First-principles data

At the PET-OMat-S (machine-learned potential) level, Fe2Ni3Pd4 (#12) (remark: without LO-TO splitting) shows a maximum zone-center phonon frequency (no LO-TO splitting) of 231 1/cm.